[DFT-HSE06] Al2Ga2O8Ti (#12): E_f = -2.69 eV per atom
[RPA@r2SCAN] KYSeTe (R3m): E_f = -1.84 eV per atom